{"compound": "titanium dioxide (TiO2)", "space_group": "No. 62", "measured": "TiO2 (anatase, I41/amd): hole mass = 0.8 m_e", "method": "DFT (PBE)", "remark": "doubtful", "direction-averaged hole mass mh (harmonic mean) [mₑ]": 3.106}